First-principles data

Y2IrSi (Amm2), (010) surface, 8.3 Å film by r²SCAN -> N(E) within ~0.2 eV of E_F 0.723 states/eV per atom
Mg-La-Au-Sn compound Mg2La3Au3Sn (Amm2), (010) face, 6.5 Å slab by HSE06 -> N(E) within ~0.2 eV of E_F 0.836 states/eV per atom
MnFe3PtPd (Pmm2), (110) surface, 6.4 Å film by vdW-DF -> N(E) within ~0.2 eV of E_F 0.878 states/eV per atom, near-E_F spin polarization -63.11 %, largest on-site spin moment 3.890 μ_B
lanthanum indium telluride La4InTe3 (I4/mmm), (100) face, 9.6 Å slab by r²SCAN -> N(E) within ~0.2 eV of E_F 0.473 states/eV per atom
Au-Ag-In compound AuAg4In (C2/m), (100) face, 4.3 Å slab by HSE06 (remark: doubtful) -> N(E) within ~0.2 eV of E_F 0.291 states/eV per atom
ordered W0.5Mo0.5Ge (P-6m2), (11-20) face, 9.5 Å slab by r²SCAN -> N(E) within ~0.2 eV of E_F 0.463 states/eV per atom
NiSbAs (Pmn21), (010) face, 9.8 Å slab by HSE06 -> N(E) within ~0.2 eV of E_F 0.201 states/eV per atom
V-Rh compound VRh5 (Cmmm), (010) face, 5.6 Å slab by v2-sregTM -> N(E) within ~0.2 eV of E_F 0.970 states/eV per atom
Ta3Nb5 (P4/mmm), (110) surface, 4.6 Å film by HSE06 -> N(E) within ~0.2 eV of E_F 0.778 states/eV per atom
manganese nickel germanide MnNi4Ge (C2/m), (100) face, 3.7 Å slab by HSEsol (remark: doubtful) -> N(E) within ~0.2 eV of E_F 0.270 states/eV per atom
Sc-Pt-Sn compound Sc2PtSn (P4/mmm), (110) face, 6.9 Å slab by PBEsol -> N(E) within ~0.2 eV of E_F 0.559 states/eV per atom
hafnium zirconium titanium selenide HfZrTi2Se8 (C2/m), two-dimensional structure, 2 ML by rVV10 -> N(E) within ~0.2 eV of E_F 0.164 states/eV per atom
iron cobalt silicide Fe4CoSi, (101)-oriented film, around 11 Å in thickness, indices relative to the ordered structure's axes, outermost Fe exchanged for Os by HSE06 -> N(E) within ~0.2 eV of E_F 0.322 states/eV per atom, near-E_F spin polarization -15.90 %, largest on-site spin moment 3.204 μ_B
RhGa4 (P-421c) by r²SCAN -> N(E) within ~0.2 eV of E_F 0.259 states/eV per atom
ordered AlAs0.5Sb0.5 (R-3m), (010) face, 5.7 Å slab by r²SCAN -> N(E) within ~0.2 eV of E_F 0.704 states/eV per atom
NiO2F (C2221) by PBEsol -> N(E) within ~0.2 eV of E_F 0.561 states/eV per atom, G_VRH 44.94 GPa, Hill Young's modulus E_H 117.2 GPa, ν_H 0.304, speed of sound (longitudinal, polycrystalline) 5.729 km/s, transverse wave speed c_T in a polycrystalline solid 3.039 km/s